Computed values

When a substrate-free Hf<sub>0.5</sub>Zr<sub>0.5</sub>O<sub>2</sub> film 8 cation layers thick, cut parallel to the (101) plane of the monoclinic P21/c crystal (alternating Hf/Zr layers, coverage of 2 H<sub>2</sub>O per 41 Å² surface cell on each side) is calculated with LDA on r2SCAN+rVV10 geometries (remark: not checked against measurements), the E<sub>rel</sub> w.r.t. monoclinic P21/c bulk and H<sub>2</sub>O(g) at 0 K is 78.0 meV per cation.